formula; symmetry; system; expt.; method; result
ZrSHBr; R3m, no. 160; two-dimensional (2D) nanosheet, 1 layer; -; HSE06+D3(BJ); computed smallest valence-to-conduction band gap at the same k-point 3.001 eV
InP; P42/mnm; (001) surface, 6.2 Å film; InP (phase not stated): ionisation energy 5.69 eV (photothreshold); HSE; valence band maximum below the vacuum level 5.5 eV
Au2KAsSe4; I222, no. 23; -; -; GGA-PBEsol; "onset energy of strong light absorption (abs. coeff. 10/μm) 1.453 eV; power reflection coefficient at 589 nm 34.49 %; n(589 nm) 3.311; absorption index k at 589 nm 1.277; n(193 nm) 1.814; absorption index k at 193 nm 1.638"
GaZr4C; P4/mcc, no. 124; -; -; MACE-MPA-0 (machine-learned potential); "elastic stiffness constant C44 55.44 GPa; highest Γ-point phonon frequency of the simulation cell 353.5 cm^-1; ν_VRH 0.347; aggregate compressional wave velocity VP 4.860 km/s; S-wave velocity of the polycrystalline material 2.354 km/s; Debye temperature from elastic wave velocities 301.7 K"
ZrHf2C2N; P-3m1, no. 164; neutral Zr-on-Hf antisite, 24-atom cell, from the pure elements; -; r²SCAN; defect formation enthalpy ΔHf 0.1 eV
Co14FeGe; P4/mmm, no. 123; neutral missing Co atom (site 1 of 5), 32-atom cell, from the pure elements; -; GGA-PBEsol; defect formation enthalpy ΔHf 2.4 eV
RhRu4Ti5; P4/mmm, no. 123; -; -; PET-OMAD-S (machine-learned potential); "Voigt–Reuss–Hill shear modulus 91.71 GPa; Young's modulus (Voigt–Reuss–Hill average) 239.1 GPa; elastic stiffness constant C11 344.4 GPa; elastic stiffness constant C12 136.3 GPa; elastic stiffness constant C13 129.0 GPa; elastic stiffness constant C33 348.9 GPa"
SnCs2Br2Cl4; I4/mmm, no. 139; I-on-Br substitution, 1 in 8; -; GW (G0W0 from PBEsol); computed E_LUMO − E_HOMO 3.985 eV